Simulation summary

| crystal | space group | functional | minimum Fe–Al interatomic distance [Å] | minimum Fe–Ga interatomic distance [Å] | minimum Ir–Al interatomic distance [Å] | minimum Zr–Ir interatomic distance [Å] |
|---|---|---|---|---|---|---|
| Zr3FeIr2Ga2Al | Cm, no. 8 | DFT (r2SCAN) | 2.48 | 2.49 | 2.62 | 2.77 |